Simulation summary

When a neutral Sn-on-Zn antisite in CdZnSn2O6 (space group R3) (40-atom cell, from the pure elements) is calculated with PBE (remark: doubtful: it includes the strain energy of another functional's geometry), the energy of formation is 1.9 eV.

We ran r²SCAN on a neutral vacant tin site (Va_{Sn}) (site 2 of 6) in trigonal AuCuSn2 (space group P3m1, #156) (36-atom supercell, referenced to the pure elements) and found that its energy of formation is 1.0 eV.

We ran WC on neutral antisite cadmium on the tellurium sublattice (Cd_{Te}) (site 1 of 2) in rhombohedral Be3CdS2Te2 (space group R3m, #160) (32-atom supercell, referenced to the pure elements) (remark: doubtful: it includes the strain energy of another functional's geometry) and found that its energy of formation is 4.5 eV.

When a neutral vacant aluminum site (Va_{Al}) (site 3 of 8) in triclinic Al8As10GaIn (space group P1, #1) (40-atom supercell, referenced to the pure elements) is calculated with PBE, the energy of formation is 3.9 eV.

We ran PBE on a neutral vacant arsenic site (Va_{As}) (site 3 of 5) in rhombohedral Al2As5Ga3 (space group R3m, #160) (40-atom supercell, referenced to the pure elements) and found that its energy of formation is 3.0 eV.

When a neutral Si vacancy (site 1 of 11) in Ge5Si11 (space group Pm) (32-atom cell, Si-rich) is calculated with PBEsol, the energy of formation is 2.4 eV.

We ran PBEsol on a neutral Co-on-Si antisite (next to 4 Co) in NiCo3Si8 (space group Cmmm) (24-atom cell, from the pure elements) and found that its energy of formation is 1.3 eV.

We ran PET-OMAD-S (machine-learned potential) on a neutral vacant silicon site (Va_{Si}) (site 1 of 4) in orthorhombic HfSi4Ti (space group Amm2, #38) (30-atom supercell, referenced to the pure elements) and found that its energy of formation is 1.0 eV.

When neutral antisite tin on the silicon sublattice (Sn_{Si}) (3-fold site) in trigonal CSiSn (space group P3m1, #156) (24-atom supercell, referenced to the pure elements) is calculated with PBEsol, the energy of formation is 1.2 eV.

When a neutral vacant yttrium site (Va_{Y}) in monoclinic InN5Sc2Y2 (space group C2/m, #12) (30-atom supercell, referenced to the pure elements) is calculated with PET-OMat-S (machine-learned potential), the energy of formation is 8.3 eV.

We ran PBEsol on neutral antisite zirconium on the hafnium sublattice (Zr_{Hf}) in rhombohedral C2HfZr (space group R-3m, #166) (28-atom supercell, referenced to the pure elements) and found that its energy of formation is 0.1 eV.

When a neutral vacant vanadium site (Va_{V}) in trigonal HfN2V (space group P3m1, #156) (36-atom supercell at +2.4% equibiaxial strain parallel to (0001), pure elements as reservoirs) is calculated with PET-OMAD-S (machine-learned potential), the energy of formation is 2.9 eV.

When a neutral vacant hafnium site (Va_{Hf}) in monoclinic HfO4Ti (space group P21/m, #11) (24-atom supercell, referenced to the pure elements) is calculated with PBEsol (remark: doubtful), the energy of formation is 13.4 eV.

We ran PBEsol on a neutral native barium interstitial (Ba_{i}) in tetragonal Ba2HfO6Zr (space group P4/mmm, #123) (30-atom supercell, referenced to the pure elements) (remark: doubtful) and found that its energy of formation is 10.6 eV.

We ran r2SCAN+rVV10 on neutral antisite aluminum on the phosphorus sublattice (Al_{P}) (next to 3 Ga and 1 P) in rhombohedral AlGaP2 (space group R3m, #160) (28-atom supercell, referenced to the pure elements) and found that its energy of formation is 2.2 eV.

We ran LDA on a neutral S vacancy (site 1 of 7) in W4S7Se (space group Pm) (24-atom cell, from the pure elements) (remark: doubtful: it includes the strain energy of another functional's geometry) and found that its energy of formation is 3.7 eV.

When neutral antisite molybdenum on the tungsten sublattice (Mo_{W}) (next to 3 Mo, 1 Ta and 4 W) in rhombohedral MoTaW6 (space group R-3m, #166) (32-atom supercell, referenced to the pure elements) is calculated with PBEsol, the energy of formation is 0.0 eV.

We ran SevenNet-l3i5 (machine-learned potential) on a neutral vacant tin site (Va_{Sn}) in hexagonal S2SnTa (space group P63/mmc, #194) (32-atom supercell, referenced to the pure elements) and found that its energy of formation is 0.4 eV.

We ran LDA on neutral antisite scandium on the tin sublattice (Sc_{Sn}) (next to 6 Ag and 3 Sc) in trigonal AgScSn (space group P31m, #157) (27-atom supercell, referenced to the pure elements) (remark: doubtful: it includes the strain energy of another functional's geometry) and found that its energy of formation is 1.9 eV.

When a neutral vacant strontium site (Va_{Sr}) in cubic HfO3Sr (40-atom supercell, referenced to the pure elements) is calculated with SevenNet-0 (machine-learned potential), the energy of formation is 7.5 eV.

We ran PBEsol on a neutral vacant carbon site (Va_{C}) (next to 4 C) in rhombohedral C3Si (space group R3m, #160) (-0.75% biaxial strain in the (0001) plane (cubic {111}), 28-atom supercell, Si-rich conditions) and found that its energy of formation is 4.8 eV.

We ran MS2 on neutral antisite zinc on the indium sublattice (Zn_{In}) (site 1 of 2) in defect chalcopyrite In2Se4Zn (35-atom supercell, referenced to the pure elements) (remark: doubtful: it includes the strain energy of another functional's geometry) and found that its energy of formation is 1.0 eV.

We ran PET-OMat-S (machine-learned potential) on a neutral native gallium interstitial (Ga_{i}) in monoclinic Ga2S2Se (space group Cc, #9) (30-atom supercell, referenced to the pure elements) and found that its energy of formation is 1.4 eV.

When neutral antisite phosphorus on the aluminum sublattice (P_{Al}) (4-fold site) in rhombohedral Al2NP (space group R3m, #160) (28-atom supercell, referenced to the pure elements) is calculated with SevenNet-l3i5 (machine-learned potential), the energy of formation is 1.6 eV.

When a neutral vacant oxygen site (Va_{O}) (site 3 of 4) in rhombohedral CdO6Zn5 (space group R3, #146) (24-atom supercell, referenced to the pure elements) is calculated with MACE-MPA-0 (machine-learned potential), the energy of formation is 4.4 eV.

We ran r2SCAN+D4 on a neutral vacant carbon site (Va_{C}) in tetragonal CSi5 (space group I-4m2, #119) (54-site supercell, μ_Si at the Si-rich limit) (remark: doubtful: the reference from which the result counts may be unsound) and found that its energy of formation is 2.2 eV.

We ran r²SCAN on a neutral vacant tin site (Va_{Sn}) in tetragonal C2SiSn (space group P-4m2, #115) (32-atom supercell, referenced to the pure elements) and found that its energy of formation is 5.3 eV.

We ran r²SCAN on neutral antisite indium on the gallium sublattice (In_{Ga}) in CuPt-ordered As2GaIn (28-atom supercell, referenced to the pure elements) and found that its energy of formation is 0.0 eV.

We ran PET-OMat-S (machine-learned potential) on neutral antisite sulfur on the tellurium sublattice (S_{Te}) in hexagonal NbS2Te2W (space group P-6m2, #187) (24-atom supercell, referenced to the pure elements) (remark: doubtful: it includes the strain energy of another functional's geometry) and found that its energy of formation is -1.3 eV.

We ran LDA on a neutral native germanium interstitial (Ge_{i}) in triclinic GeSi (space group P1, #1) (36-site supercell, μ_Ge at the Ge-rich limit) (remark: doubtful: it includes the strain energy of another functional's geometry) and found that its energy of formation is 2.6 eV.

When a neutral vacant sodium site (Va_{Na}) in orthorhombic AsAuNa2 (space group Cmcm, #63) (32-atom supercell, referenced to the pure elements) is calculated with PBE, the energy of formation is 1.6 eV.

We ran BLYP on a neutral vacant ruthenium site (Va_{Ru}) in rhombohedral Al4CuRu (space group R-3m, #166) (24-atom supercell, referenced to the pure elements) (remark: doubtful: it includes the strain energy of another functional's geometry) and found that its energy of formation is 1.5 eV.